Formula & Symmetry & Case & Functional & Result \\
\hline
Al5As3Se2S & Pmm2 & carriers: both & PBEsol, with HSE06's band energies & μ$_e$ (best axis, full e–ph matrix elements) 190 cm²/(V s); electron weighted mobility μ$_w$ (mobility × DOS mass^(3/2)) 75 cm²/(V s); electron transport lifetime τ$_{tr}$ 38 fs; absolute value of the Seebeck coefficient S at n = 10¹⁸ cm⁻³ (n-type, same model) 400 μV/K; relative contribution of acoustic phonons to the resistivity for conduction electrons, to the nearest 5 per cent 15 %; conduction-band density-of-states mass from the HSE06 band structure 0.59 m0 \\
ZrSiO4 & I41/amd & carriers: electrons & PBEsol, with HSE06's band energies & μ$_e$ (best axis, full e–ph matrix elements) 7 cm²/(V s); basal-plane electron mobility (tetragonal, trigonal or hexagonal crystal) 7 cm²/(V s); c-axis electron mobility (tetragonal, trigonal or hexagonal) 2 cm²/(V s); electron weighted mobility μ$_w$ (mobility × DOS mass^(3/2)) 170 cm²/(V s); electron transport lifetime τ$_{tr}$ 9 fs; absolute value of the Seebeck coefficient S at n = 10¹⁸ cm⁻³ (n-type, same model) 710 μV/K \\